First-principles data

Within transition-state theory on optB88-vdW//r2SCAN+rVV10, the reaction MoCl5 → MoCl4* + Cl* on pristine (100) surface of TiC (1.21 nm² cell, gas at 10 Pa) (remark: r2SCAN+rVV10 missed its lab check on sticking probabilities) is found to have an Arrhenius E_a of the reaction from the adsorbed state at 250 °C of 0.98 eV, a lg(k/s⁻¹) for the reaction starting from the adsorbed state, 250 °C of 3.6, a log10 of the rate constant of the reverse reaction in s⁻¹ at 250 °C of 0.6 and a log10 of the gross forward rate per site in s⁻¹ at 250 °C, not corrected for the reverse reaction of 3.5.

Cu(111) with 1/4 ML of substitutional Mg in the topmost layer was studied in r2SCAN+rVV10 (remark: the added element's arrangement is assumed), where its work function Φ equals 3.97 eV.